HSE06 on r2SCAN+rVV10 geometries predicts that a freestanding Hf0.5Zr0.5O2 membrane with (001) faces and 6 cation layers, derived from the tetragonal P42/nmc polymorph (Miller indices referred to a 3.6 × 3.6 × 5.2 Å cell, alternating Hf and Zr planes, 1 O each replaced by 2 Cl per surface per 26 Å² cell) (remark: not checked against measurements; it may have no barrier to the lower form; only metastable; the k-mesh can miss a band edge) has a calculated bandgap energy (counting any surface states) of 4.5 eV. r2SCAN on HSE06 geometries gives C on O's site next to Nb on Hf's site in monoclinic HfO2 [P21/c] (charge 0, spin 1/2, on the O site with 4 Hf at a mean 2.20 Å, about C1 symmetry, nucleus: Hf with 6 O at 2.03 to 2.28 Å and 1 C at 2.26 Å, 2.26 Å from the atom with the most spin) (remark: this charge is never the stable one) a spin-up minus spin-down electron count in the atom's Voronoi cell of 0.020 electrons. HSE06-D3(BJ)//r2SCAN+rVV10 predicts that the etch step (*O)2SiF2 + HCl(g) → (*O)SiClF2 + *OH (HCl breaking the Si-O back bond; once the site has reacted with 1 HF) on α-cristobalite SiO2(101) with 4.9 NH2 per nm² (1.63 nm² cell) (remark: the surface is metastable, as it has a lower form) has a calculated thin-slab bandgap (before the etch step, surface states included) of 6.10 eV, a HOMO level of the slab before the etch step (E_vac = 0) of -6.87 eV, an E_LUMO (slab, before reaction, vs. vacuum) of -0.76 eV and a calculated post-reaction thin-slab bandgap (products adsorbed, surface states included) of 6.20 eV. optB88-vdW//rev-vdW-DF2 gives HI* → H* + I* on F-precovered Rh(111) (11.9 F/nm²) (surface cell area 1.01 nm²) (remark: the same calculation in rev-vdW-DF2 missed its lab check on clean surfaces' barriers; no saddle, as the path falls straight to the products) a highest energy on the proposed pathway, referenced to products adsorbed on separate slabs of 0.56 eV. r2SCAN+rVV10 gives NF3 adsorbed on monolayer WS2 (freestanding) (undissociated, 0.72 molecules/nm²) (remark: not checked against measurements) an E_ads (negative for stable adsorption) of -0.18 eV. r2SCAN on HSE06 geometries predicts that the Zr_{Al}–C_{N} complex in wurtzite AlN (charge +1, spin 1/2, about C3v symmetry, nucleus: Zr with 3 N at 2.04 Å and 1 C at 2.10 Å, part of the defect, 2.1 Å from the atom with the most spin) (remark: the isotropic part is numerically unsure by about 3 MHz; the isotropic part lacks core polarization; in a test radical the isotropic part was over 25% off the all-electron value) has a ⁹¹Zr isotropic hyperfine coupling constant of -300 MHz. DFT-HSE06 gives the Zr_{Ga}–Fe_{Ga} complex in beta-Ga2O3 (charge +1, spin 5/2, on the Ga site with 6 O at a mean 2.00 Å and the Ga site with 6 O at a mean 2.00 Å, about C1 symmetry, nucleus: O with 3 Ga at 1.87 to 2.09 Å and 1 Fe at 2.05 Å, 2.05 Å from the atom with the most spin) a smallest-magnitude principal value of the ¹⁷O hyperfine tensor of -7.64 MHz, an intermediate-magnitude principal value of the ¹⁷O hyperfine tensor of -7.86 MHz, a ¹⁷O A-tensor eigenvalue of largest magnitude of -16.5 MHz and a core contribution to the ¹⁷O Fermi contact term of 2.38 MHz. r2SCAN+rVV10 + harmonic transition-state theory on rescaled rev-vdW-DF2 geometries and vibrations predicts that nitrogen in-diffusion at Mo(100) (weakest-bound N_ads of 8 per cell (10.1 atoms nm⁻²), starting in the first 2.15 Å below the surface and ending 2.15–4.3 Å below it, both at minimum-energy sites, coadsorbates staying on the surface) (remark: not checked against measurements) has a base-10 logarithm of the rate constant in s⁻¹ at 200 °C of -8.9, a base-10 logarithm of the rate constant in s⁻¹ at 300 °C of -5.1 and a base-10 logarithm of the rate constant in s⁻¹ at 400 °C of -2.5. harmonic transition-state theory on rev-vdW-DF2 predicts that the reaction AlH2(hfac)* → AlH2* + hfac* on Al/Cu-terminated η2-CuAl(001) (axes b < c < a) (hfac: hexafluoroacetylacetonate) (remark: this method missed its lab check on barriers; only an estimate, as no saddle converged) has a decadic logarithm of the forward rate coefficient in s⁻¹ at 200 °C of 0.1, a decadic logarithm of the forward rate coefficient in s⁻¹ at 300 °C of 2.5, a decadic logarithm of the forward rate coefficient in s⁻¹ at 400 °C of 4.1, a log10 of the backward rate constant in site⁻¹ s⁻¹ at 300 °C and unit coverages of 8.8 and a log10 γ at 300 °C, γ = reaction probability per gas-surface collision of 0.0. r2SCAN ΔSCF on r2SCAN+rVV10 geometries predicts that an O atom (bonded to Ru) of intact adsorbed RuO4 on clean GaAs(110) slab (surface concentration Γ = 0.74 nm⁻²) (remark: not checked against measurements; partly dissociated, with a bond stretched by over 18%; a bond of the surface opens; less sure, as electrons probably drifted into a level that the hole pulls down) has an O 1s binding energy minus that of O bonded to Ru in gaseous RuO4 of -3.82 eV and a screening contribution to the O 1s binding energy shift with respect to O bound to Ru in gaseous RuO4 of -3.21 eV. r2SCAN-D4//ωB97X-D3(BJ) gives the reactant complex of the gas-phase insertion Ru(CH3)Cp(CO)2 + SiCl2 → Ru(SiCl2CH3)Cp(CO)2 (singlet) (remark: not checked against measurements) a H_rel (298 K, separated reactants as zero) of -30.4 kJ mol⁻¹. transition-state theory with Eckart tunneling on PW6B95-D3(BJ)//ωB97X-D3(BJ) predicts that W(CO)5 + HBr → WHBr(CO)5 (gas phase, oxidative addition) (remark: the same calculation in ωB97M-V missed its lab check on rates; in ωB97M-V at 300 °C it's limited by collisions, so only an upper bound; part of the path wasn't followed, so the barrier may be higher; overstated, as the saddle lies below the reactants; may be far slower at low pressure) has a log10 k at 100 °C (high-pressure limit, k in cm³ molecule⁻¹ s⁻¹) of -9.6, a log10 k at 200 °C (high-pressure limit, k in cm³ molecule⁻¹ s⁻¹) of -9.5, a log10 k at 300 °C (high-pressure limit, k in cm³ molecule⁻¹ s⁻¹) of -9.5 and a log10 k at 400 °C (high-pressure limit, k in cm³ molecule⁻¹ s⁻¹) of -9.7. rev-vdW-DF2//r2SCAN+rVV10 gives TiBr4 adsorbed on Si(111), with one H on each top Si atom (coverage 0.87 per nm², intact) (remark: not checked against measurements) an E_ads (negative for stable adsorption) of -0.36 eV. RPBE//r2SCAN+rVV10 predicts that the removal of one surface atom as IrCl3(g) on Cl-adsorbed Ir(100) (θ = 3.4 Cl/nm², initially adsorbate-free surface) (1.18 nm² surface cell) (remark: not checked against measurements; an upper bound) has a removal energy of the most easily removed site found, with surface species providing any ligands of 5.43 eV. DFT-r2SCAN gives Mn on Zr's site in monoclinic ZrO2 [P21/c] (net spin 1 μB at charge +2 and 2 μB at charge +1) (remark: the spin is unsure; may be a broken-symmetry spin state; one charge would lose its carrier to a band; from an extrapolated curve; such values missed their lab check) a Franck–Condon relaxation energy in charge state +2 after a vertical transition from charge state +1 of 0.62 eV and a dimensionless Huang–Rhys coupling constant S for the defect relaxing in charge state +2 from its charge +1 geometry of 15. LAK on r2SCAN geometries predicts that wurtzite CdSe (P6₃mc) with an Al-for-Cd substitution of 6.25%, 1.1×10²¹ per cm³ (neutral dopants in a periodic supercell, lattice constants fixed at the undoped r2SCAN+rVV10 values, without SOC) (remark: the same calculation in HSE06 missed its lab check) has a calculated bandgap shift upon doping, measured between the host-like band edges of -0.088 eV.